Calculated properties

orthorhombic ordered Ba1.5Sr2.5CaZn in Imm2, No. 44 / rev-vdW-DF2 / average DOS within approximately ±0.4 eV of the Fermi level: 1.235 states/eV per atom
trigonal ordered HfS1.5Se0.5 in P3m1, No. 156, As atom occupying a S lattice site (site 1 of 6), 4.17% As / DD-r2SCANH (remark: doubtful) / net magnetic moment of the simulation cell (spin only): 0.000 μB / largest on-site spin moment: 0.000 μB
tetragonal Cs2GeCl5Br (100) surface in I4mm, No. 107, 3.7 Å film / HISS / IP: 7.83 eV
monoclinic TiNb8 in C2/m, No. 12 / DFT-PBEsol / average DOS within approximately ±0.4 eV of the Fermi level: 1.454 states/eV per atom
tetragonal Ba6CaMg (100) surface in I4/mmm, No. 139, 15.9 Å film / HSE12s (remark: doubtful: it includes the strain energy of another functional's geometry) / surface energy per unit area: 0.32 J/m^2
MgZrO3 in R-3, (0001) surface, 9.4 Å film / rigid-ion Morse (force field) / surface energy per unit area: 1.52 J/m^2
monoclinic ordered Ga0.4Al0.6P0.6Sb0.4 in Cm, No. 8, Zn atom occupying a Ga lattice site (site 1 of 2), 1 in 6 / DFT-HSE06 / calculated largest eigenvalue gap in the neighborhood of the Fermi level: 1.093 eV / calculated HOMO-LUMO gap: 0.000 eV
monoclinic Ba2Cu2BiS5 (010) surface in C2/m, No. 12, 4.0 Å film / optB88-vdW / E_vac − E_F: 4.43 eV
rhombohedral Ba2CaBiO6 in R-3, No. 148, neutral vacancy on the Ba sublattice, 30-atom cell / DFT-HSE06 / average DOS within approximately ±0.4 eV of the Fermi level: 0.750 states/eV per atom
orthorhombic B5P2As2Sb in Imm2, No. 44, Hg atom occupying a B lattice site (next to 2 As and 2 Sb), 1 in 25 / DFT-r2SCAN (remark: doubtful: the moment doesn't fit the electron count, so bands are partly filled on this k-mesh) / net magnetic moment of the simulation cell (spin only): 0.569 μB / largest on-site spin moment: 0.046 μB
monoclinic CaNi4Au8 in C2/m, No. 12, Cu atom occupying an Au lattice site (14-fold site), 1 in 16 / DFT-r2SCAN / substitution energy E_sub: 0.29 eV
monoclinic ThBrCl in P2_1/m, No. 11, 2D sheet, 1 layer / TASK / E_vac − E_F: 4.58 eV
monoclinic Cs2AuCdO (010) surface in P2_1/m, No. 11, 7.3 Å film / r2SCAN+D3(BJ) / E_vac − E_F: 2.45 eV
trigonal MgCd2Se2Te (11-20) surface in P3m1, No. 156, 8.7 Å film / DFT-r2SCAN / E_vac − E_CBM: 3.80 eV
La2Rh in R-3m, (11-20) surface, 4.2 Å film / DFT-PBEsol / E_vac − E_F: 2.90 eV
Ga4AlAsSb4 in Cm / DFT-r2SCAN (remark: doubtful: the k-mesh, or the interpolation on it, may be too coarse) / unit-cell parameter a: 7.399 Å / b lattice parameter: 4.309 Å
rhombohedral Ta3Mo4 (0001) surface in R-3m, No. 166, 6.5 Å film / DFT-r2SCAN / E_vac − E_F: 3.73 eV
tetragonal ZrIn2Al in I4/mmm, No. 139 / r2SCAN+D3(BJ) / average DOS within approximately ±0.2 eV of the Fermi level: 0.314 states/eV per atom / Fermi velocity averaged over the Fermi surface: 6.884 10⁵ m/s
tetragonal WIr2Al (110) surface in P4/mmm, No. 123, 10.0 Å film / DFT-r2SCAN / surface energy per unit area: 3.08 J/m^2
LaRhAsO in P4/nmm / mBEEF / average DOS within approximately ±0.4 eV of the Fermi level: 0.471 states/eV per atom
orthorhombic Rb2PdO2 (010) surface in Immm, No. 71, 12.3 Å film / DFT-r2SCAN / surface energy per unit area: 0.82 J/m^2
monoclinic Ta3Nb8 in C2/m, No. 12 / DFT-PBEsol / average volume per atom: 17.5 Å3/atom
monoclinic Al6PAs5 (100) surface in C2, No. 5, 17.9 Å film / r2SCAN+D3(BJ) / IP: 5.68 eV
tetragonal MoMnIr2 in P4/mmm, No. 123, neutral O at an interstitial site, 32-atom cell, from the pure elements / DFT-r2SCAN (remark: doubtful: it includes the strain energy of another functional's geometry) / formation energy: 0.37 eV
orthorhombic V11Ir in Immm, No. 71 / DFT-PBEsol / heat of formation: -0.19 eV per atom
Co3In2O8 in C2/m / DFT (LDA) / net magnetization: 0.07 μB per atom
rhombohedral Cd2Zn5Te7 in R3m, No. 160, neutral vacancy on the Te sublattice (site 4 of 7), 42-atom cell, from the pure elements / OFR2 (remark: doubtful: it includes the strain energy of another functional's geometry) / formation energy: 2.54 eV
trigonal SrSnTeO6 in P312, No. 149 / DFT-PBEsol / calculated minimum direct band gap: 2.921 eV
FeGe2 in I4/mcm, Na substituting for Ge, 1 in 16 / DFT-HSE06 / average DOS within approximately ±0.4 eV of the Fermi level: 0.263 states/eV per atom / spin polarization around the Fermi energy: 6.60 % / net magnetic moment of the simulation cell (spin only): 17.39 μB / largest on-site spin moment: 2.667 μB
orthorhombic SrCaMgP2 (010) surface in Cmc2_1, No. 36, 8.2 Å film / DFT-PBEsol / IP: 2.94 eV
CaMg8Pd4 in C2/m, Ag substituting for Pd, 1 in 8 / DFT-HSE06 / average DOS within approximately ±0.4 eV of the Fermi level: 0.366 states/eV per atom
GeSiN2O in Pc, C substituting for N (site 1 of 4), 1 in 16 / DFT-PBEsol / substitution energy E_sub: 3.42 eV